Calculated properties

tetragonal Pd₂Ni in I4/mmm (uniaxially strained by +3% along [001], zero transverse strain) was studied in DFT-PBEsol, where its lowest zone-center optical phonon frequency (negative if imaginary) equals 118.9 cm⁻¹.